DFT results

Task: estimate the optB88-vdW//rev-vdW-DF2 result for CNH* → CN* + H* on Si/Ti-terminated Ti5Si3(0001) (remark: not checked against measurements; the program warned about an electronic state).
Answer: reaction energy with each species adsorbed separately -1.24 eV

Q: What does optB88-vdW//rev-vdW-DF2 give for the reaction MoO2(acac)2(g) + 2 O2(g) → Mo(s) + 10 CO(g) + 7 H2(g) (acac: acetylacetonate) (remark: this method missed its lab check, putting depositions too far uphill)?
A: The electronic energy change of the reaction, ΔE is 7.14 eV, the ΔG_rxn (200 °C, each gas at 1 bar) is -4.39 eV, the ΔG_rxn (300 °C, each gas at 1 bar) is -6.38 eV and the ΔG_rxn (400 °C, each gas at 1 bar) is -8.38 eV.

Task: estimate the r²SCAN+rVV10 result for an isolated CO2 molecule on defect-free, free-standing hexagonal bilayer SiO2 (at the equilibrium physisorption geometry).
Answer: centre-of-mass height above the mid-plane of the sheet 4.55 angstrom, acute angle between the molecule's axis and the sheet's normal 65 degrees, molecular Bader charge -0.01 e, minimum distance between C of the molecule and O of the sheet 3.02 angstrom, minimum distance between C of the molecule and Si of the sheet 3.58 angstrom and minimum distance between O of the molecule and Si of the sheet 3.58 angstrom

Q: What does LDA give for W-doped polar orthorhombic (Pca2_1) HfO2 with W on 6.25% of the cation sites and compensating vacancies on 3.12% of the cation sites (mechanically free, single SQS configuration Hf29W2O64, uniform polarization flip, spacer layers turn polar and polar layers turn into spacers) (remark: not checked against measurements)?
A: The transition-state energy for polarization switching, relative to the initial polar state is 123.3 meV per formula unit, the total energy change on polarization reversal with the dopant configuration frozen is 6.7 meV per formula unit and the spontaneous polarization Ps (half the switched charge along c) is 59.2 μC cm⁻².

Task: estimate the ωB97X-D3(BJ) result for the silylation channel of the gas-phase RhH(CO)4 + Si2H6 reaction leading to Rh(SiH3)(CO)4 + SiH4.
Answer: entropy of activation at 298 K with respect to the free reactants (singlet channel, 1 bar standard state) -155.6 J/(mol K) and ZPE contribution to ΔH‡ relative to the separated reactants on the singlet surface 0.3 kJ/mol

Task: estimate the a collision-limit estimate on PBE0-D3(BJ) result for the gas-phase reaction NiCl2(PMe3)2 → NiCl2(PMe3) + PMe3 (remark: not checked against measurements; a ground state's spin is unsure).
Answer: log10 of an upper bound on the high-pressure rate constant in s⁻¹ at 200 °C 6.4, log10 of an upper bound on the high-pressure rate constant in s⁻¹ at 300 °C 8.8 and log10 of an upper bound on the high-pressure rate constant in s⁻¹ at 400 °C 10.5

Task: estimate the HSE06 on r²SCAN geometries result for an In atom (bonded to 7 O; to 6 O without the defect; 3.31 Å from the defect) at interstitial H (charge -1; as a hydroxyl; nearest metals Ga at 2.4 Å, Zn at 2.5 Å, Ga at 2.8 Å, Ga at 2.9 Å and In at 3.0 Å) in amorphous In-Ga-Zn oxide (In:Ga:Zn = 4:2:3) (remark: such values missed their lab check, which had only other elements; a learned potential made the glass; it may ionize in a larger cell; metals trap two of the electrons, and in HSE06 such forms are almost never as stable as charge +1; includes a lasting rearrangement of the glass).
Answer: C_Q(¹¹⁵In) -236 MHz

Q: What does r²SCAN-D4//ωB97X-D3(BJ) give for the unimolecular gas-phase decomposition of Sb(SiH3)2 to Sb(SiH3) + SiH3 (remark: not checked against measurements)?
A: The BDE at 0 K is 2.25 eV.

Q: What does rev-vdW-DF2 on r²SCAN+rVV10 geometries give for the reaction In-O + H2O → In-OH + H-O of one molecule with one In-O bond in In2O3 in non-crystalline form (at the bond giving the lowest saddle point located) (remark: barely checked against measurements; a learned potential made the glass; probably about 0.2 eV too low, to judge by coupled cluster on molecules; the search is unsure in glasses with a metal; the molecule may have easier ways to react; the attacked bond doesn't fully break)?
A: The activation energy relative to the molecule's lowest-energy state next to the bond is 0.46 eV.

Q: What does r²SCAN-D4//ωB97X-D3(BJ) give for the gas-phase dissociative electron attachment e⁻ + SiMe2(NHSiMe3) → SiMe2⁻ + NHSiMe3 (remark: not checked against measurements)?
A: The thermochemical threshold at 0 K is 3.17 eV.

Task: estimate the HSE06 ΔSCF on r²SCAN+rVV10 geometries result for an F atom (in F5Mo; bonded to Mo; one of 3 alike) of reacted MoF6 (split into F5Mo (on Hf and O) and F (on Hf)) on bare monoclinic HfO2(-111) (coverage 0.76 per nm²) (remark: not checked against measurements; other products may be lower; less sure, as electrons probably drifted into a level that the hole pulls down).
Answer: F 1s core-electron binding energy shift (ΔCEBE) relative to F bound to Mo in an isolated MoF6 molecule -2.80 eV

Q: What does r²SCAN-D4//ωB97X-D3(BJ) give for gas-phase BH(OH2) fragmenting into B(OH2) and atomic hydrogen (remark: not checked against measurements; a structure keeps a stray imaginary mode; the neutral has a lower form)?
A: The BDE at 0 K is 3.45 eV.

Task: estimate the r²SCAN+rVV10 result for Ni(acac)2 adsorbed on bare NiSi(010), in the setting Pnma, whose b is the shortest axis (molecular adsorption, coverage 0.44 nm⁻²) (remark: the thin slab distorts; the surface is metastable, as it has a lower form).
Answer: net QTAIM charge of the adsorbate -1.66 e and Φ(with adsorbate) − Φ(without adsorbate) -0.88 eV

Q: What does optB88-vdW//r²SCAN+rVV10 give for the reaction HexSH → C6H13S* + H* (by C-H scission; HexSH = hexanethiol) on bare (0001) face of ruthenium (slab cell with a surface area of 1.01 nm²) (remark: not checked against measurements)?
A: The energy of the adsorbed products relative to the separated reactants, with surface annealing is -2.03 eV.

Task: estimate the scalar-relativistic CCSD(T) result for an isolated neutral Sc–Lu atom pair (lowest state found, referenced to the free atoms) (remark: not checked against measurements).
Answer: pair interaction energy at an interatomic distance of 0.45 Å 2680.0 eV, pair interaction energy at an interatomic distance of 0.5 Å 1905.5 eV, pair interaction energy at an interatomic distance of 0.6 Å 1036.3 eV, pair interaction energy at an interatomic distance of 0.7 Å 600.1 eV, pair interaction energy at an interatomic distance of 0.8 Å 355.1 eV and pair interaction energy at an interatomic distance of 0.9 Å 215.0 eV

Q: What does HSE06-D3(BJ)//r²SCAN+rVV10 give for the reaction SiH2Cl2(g) → SiHCl2* + H* (dissociative adsorption) at facing atoms of two dimer rows (bare Si and bare Si) on 2×1-reconstructed clean Si(001) (lateral cell area of 2.36 nm²) (remark: r2SCAN+rVV10 missed its lab check on barriers; a state with two lone dangling bonds may have a lower, spin-polarized form)?
A: The transition-state energy relative to the adsorbed state is 0.05 eV, the transition state energy with respect to the isolated reactants is -0.57 eV, the activation energy of the reverse reaction is 1.68 eV and the overall energy barrier (largest rise from any state to a later one) is 0.05 eV.

Task: estimate the r²SCAN ΔSCF on r²SCAN+rVV10 geometries result for a Cl atom (bonded to Zr of the surface) of reacted Cl2 (split into Cl (on Zr) and ClHO (with OH from the slab, on Zr)) on hydroxylated monoclinic ZrO2(-111), with 4.5 bridging OH per nm² (coverage 0.75 per nm²) (remark: not checked against measurements; other products may be lower).
Answer: ΔEB(Cl 2p3/2) relative to Cl-bound Cl in Cl2 gas -5.32 eV, initial-state part of the Cl 2p3/2 XPS chemical shift relative to chlorine bonded to one neighboring chlorine in Cl2 vapor -3.06 eV and core-hole screening component of the Cl 2p3/2 XPS shift relative to Cl-bonded Cl in gaseous Cl2 -2.26 eV

Task: estimate the r²SCAN-D4//rev-vdW-DF2 result for solid Si3O3Cl6 (SMILES Cl[Si]1(Cl)O[Si](Cl)(Cl)O[Si](Cl)(Cl)O1) (P-1 molecular crystal with 2 formula units in the primitive unit cell) (remark: the same calculation in rev-vdW-DF2 missed its lab check on differences between like compounds; melting and decomposition are ignored).
Answer: log10(p_vap/Pa) at -25 °C 0.5, log10(p_vap/Pa) at 25 °C 3.1, log10(p_vap/Pa) at 75 °C 4.9 and temperature giving 1 Torr saturation vapor pressure over the solid 277 K

Q: What does B2GP-PLYP-D3(BJ)//ωB97X-D3(BJ) give for the gas-phase dissociative electron attachment e⁻ + ZrCl(OMe)2 → Zr(OMe)2⁻ + Cl (remark: not checked against measurements)?
A: The thermochemical threshold at 0 K is 4.88 eV.

Task: estimate the r²SCAN with semicore states result for an O atom (bonded to 2 Ga and 2 Zn at 1.84 to 2.42 Å) in amorphous Ga-Zn oxide (Ga:Zn = 1:2) (defect-free, quenched sample 1) (remark: such values missed their lab check; a learned potential made the glass).
Answer: nuclear quadrupole coupling constant C_Q of ¹⁷O 4.61 MHz

Q: What does RPBE//r²SCAN+rVV10 give for fluorinated α-Al2O3(0001) [15.3 bridging F nm⁻², 0.7 O nm⁻² → 2 F each] (A = 1.37 nm² per surface cell) (remark: a rebuilt layer, which a real surface needn't reach)?
A: The vacuum-level shift ΔE_vac from the unmodified surface, with the slab-interior potential as reference is -0.01 eV.

Q: What does HSE06 at r²SCAN's lattice give for interstitial silicon in zinc-blende SiGe (ordered alloy, q = +2, Td) (remark: further local modes may be missing)?
A: The mean separation of the defect's silicon atom from 4 neighbouring silicon atoms in a cell of 64 lattice sites sampled at one k-point is 2.487 angstrom.

Q: What does ωB97M-V/SMD//B3LYP-D4 with 12 explicit outer waters plus a DLPNO-CCSD(T) correction found without them give for the aqueous equilibrium [MoO4]²⁻ + C3H4O4 ⇌ [MoO3(C3H2O4)(H2O)]²⁻ (ligand, in any protonation state: malonate) (remark: not checked against measurements, and ωB97M-V/SMD's mean absolute error on binding constants is 1.8 log units)?
A: The log Keq at 25 °C is 7.4.

Task: estimate the r2SCAN result for polar orthorhombic (Pca21) ZrO2 with Ga on 3.12% of the cation sites, Sc on 3.12% of the cation sites and compensating vacancies on 1.56% of the O sites (stress-free, one quasi-random Zr30GaScO63 cell) (remark: not checked against measurements).
Answer: average high-frequency dielectric constant ε∞ 4.98